First-principles data

MgPb<sub>2</sub>SSe<sub>2</sub> [Imm2]
functional: r2SCAN
mean atomic volume: 25.6 A^3/atom

tungsten phosphide (WP<sub>2</sub>) [C2/m], vanadium replacing tungsten, 1 out of 12
functional: r2SCAN
DOS near E<sub>F</sub> (about ±0.4 eV): 0.322 states/eV per atom

Ru-Co-Cu-Al compound Ru<sub>2</sub>Co<sub>2</sub>CuAl<sub>5</sub> [P4/mmm], (110) surface plane, t<sub>film</sub> = 4.2 Å
functional: r2SCAN
DOS near E<sub>F</sub> (about ±0.2 eV): 0.536 states/eV per atom
spin polarisation in the vicinity of the Fermi level: -16.06 %
largest on-site spin moment: 1.562 Bohr magnetons

Mg-Ag-In compound MgAg<sub>2</sub>In [Fm-3m], cadmium replacing silver (CdAg), 1 out of 16
functional: LDA
remark: doubtful
DOS near E<sub>F</sub> (about ±0.4 eV): 0.262 states/eV per atom

BiSbSe<sub>3</sub> [Pmn2<sub>1</sub>]
functional: r2SCAN+D3(BJ)
CBM effective mass: 0.34 mₑ

vanadium silicide (VSi<sub>2</sub>) [I4/mmm], neutral interstitial hydrogen (H<sub>i</sub>), 27-atom supercell, V-rich conditions
functional: OFR2
remark: doubtful: it includes the strain energy of another functional's geometry
formation enthalpy: 0.38 eV

Au-Sn compound Au<sub>8</sub>Sn [I4/mmm]
functional: r2SCAN
cell parameter a: 8.917 Å
cell parameter along the c axis: 4.100 Å

Ag<sub>3</sub>NO<sub>3</sub>Se [R3c]
functional: DD-r2SCANH
theoretical largest gap near E<sub>F</sub>: 2.361 eV
theoretical E<sub>LUMO</sub> − E<sub>HOMO</sub>: 2.361 eV

PtPd2Al [I4/mcm], (101) surface, 6.7 Å film
functional: mBEEF
DOS near E<sub>F</sub> (about ±0.2 eV): 0.621 states/eV per atom

Zr-Pt-Zn compound ZrPtZn<sub>2</sub> [F-43m], (110) surface plane, t<sub>film</sub> = 6.7 Å
functional: r2SCAN
DOS near E<sub>F</sub> (about ±0.2 eV): 0.712 states/eV per atom

Ba-Au-Sn compound Ba<sub>2</sub>Au<sub>2</sub>Sn [Immm], (010) surface plane, t<sub>film</sub> = 6.4 Å
functional: BEEF-vdW
EA: 2.98 eV

aluminum chloride, Pb_Al in a sheet, site fraction 1/8
functional: HISS
EA: 6.54 eV